Formula & Space group & System & Theory & e²qQ/h for ¹⁷O [MHz] & Integrated spin magnetization in the atom's Voronoi volume [electrons] \\
\hline
monoclinic HfO2 & P21/c & Os on Hf's site, charge +1, spin 3/2, about C1 symmetry, nucleus: O with 3 Hf at 2.06 to 2.13 Å, 2.77 Å from the atom with the most spin & r2SCAN on HSE06 geometries & 1.67 & 0.037 \\